DFT results

crystal & space group & system & functional & remark & specific surface energy [J m-2] \\
\hline
YbHgSn(11$\bar{2}$0) surface & P6$_{3}$mc, #186 & 7.2 Å thick layer & hybrid DFT (HSE06) & doubtful: it includes the strain energy of another functional's geometry & 0.75 \\